RuFeSi2 in P4/mmm (at 6 GPa) was studied in PW91, where its density of states within about 0.2 eV of the Fermi level equals 0.267 states/eV per atom and its mean Fermi velocity equals 3.138 10⁵ m/s.
lutetium orthotantalate (LuTaO4) in P-4m2 was studied in DFT (LDA) (remark: doubtful: it includes the strain energy of another functional's geometry), where its formation energy equals -3.43 eV per atom.